In4Al2P5As in No. 156, (0001)-plane biaxial strain: -0.8%; DFT (PBEsol); electron band mass: 0.08 mₑ
NiGeTe2 in P4/nmm; rev-vdW-DF2; V/N: 24.5 Å^3/atom
CuNi2In in No. 119; r2SCAN meta-GGA; heat of formation: -0.02 eV atom⁻¹
Ba2OsN2 in No. 139; mBEEF; V/N: 23.0 Å^3/atom
InGa3Sb3As in No. 160, -1% uniaxial deformation along [11-20]; r2SCAN meta-GGA; V/N: 28.6 Å^3/atom
ScSn2TaO6 in No. 225; BEEF-vdW; heat of formation: -2.32 eV atom⁻¹
Cu3SbTe4 in No. 121, (001)-plane biaxial strain: +1%; r2SCAN meta-GGA; density of states within about 0.2 eV of the Fermi energy: 0.301 states/eV per atom; E(ε) − E(0): 1.020 meV per atom; average in-plane stress (tensile positive): 0.608 GPa
Au6InAl in P4/mmm; SG4; density of states within about 0.2 eV of the Fermi energy: 0.318 states/eV per atom